Calculated properties

1. zero-bias junction of w-Al$_{0.67}$Sc$_{0.33}$N(0001) with Ti-terminated TiN(111) on both sides, 8 cation planes thick, ordered alloy with zigzag chains of the rarer cation, rock-salt TiN strained to fit the film, single domain, with Mg in place of all the outermost cations at its top interface, polarized toward the top interface, at the interface that the polarization points away from: r²SCAN+rVV10 (remark: not checked against measurements; the electrode is strained by up to 5.6%; an interface reacted) area-normalised count of contacts from film scandium to electrode titanium 14.5 per nm², smallest interatomic separation between film-side Sc and electrode-side Ti 2.68 angstrom, average Sc(film)–Ti(electrode) contact distance 3.17 angstrom